According to DD-PBE0 on HSE06 geometries, Ge on Si's site next to Zn on Si's site in diamond cubic Si (Fd-3m) (charge -1, spin 1/2, about Cs symmetry, nucleus: Si with 4 Si at 2.35 to 2.36 Å, 5.95 Å from the atom with the most spin, mean of 2 alike) (remark: sensitive to the k-mesh; the isotropic part lacks core polarization) has a Si-29 contact hyperfine constant of -11.3 MHz and an anisotropic ²⁹Si hyperfine constant b (A∥ = a + 2b) of -4.00 MHz.
At the HSE06 hybrid DFT level, interstitial Ti in 4H-SiC (P63mc) (4H polytype, charge +1, spin 3/2, about C3v symmetry, nucleus: Si with 4 C at 1.79 to 1.98 Å and 1 Ti at 2.22 Å, 2.22 Å from the atom with the most spin, mean of 3 alike) (remark: the isotropic part lacks core polarization) shows a Si-29 contact hyperfine constant of -2.45 MHz and an anisotropic ²⁹Si hyperfine constant b (A∥ = a + 2b) of -2.36 MHz.
According to r2SCAN on HSE06 geometries, C in an interstitial position (C_i) in α-quartz SiO2 (charge +1, spin 1/2, about C1 symmetry, nucleus: Si with 3 O at 1.58 to 1.59 Å and 1 C at 2.00 Å, 2.64 Å from the atom with the most spin) (remark: a lower, rearranged state exists; the isotropic part lacks core polarization) has a Si-29 contact hyperfine constant of -167 MHz and an anisotropic ²⁹Si hyperfine constant b (A∥ = a + 2b) of -14.9 MHz.
According to HSE06 hybrid DFT, a N antisite on the Si site (N_Si) in β-Si3N4 (P6_3/m) (charge -2, spin 1/2, about C1 symmetry, nucleus: Si with 4 N at 1.73 to 1.78 Å, 2.76 Å from the atom with the most spin) (remark: the isotropic part lacks core polarization) has a Si-29 contact hyperfine constant of -14.2 MHz and an anisotropic ²⁹Si hyperfine constant b (A∥ = a + 2b) of -1.96 MHz.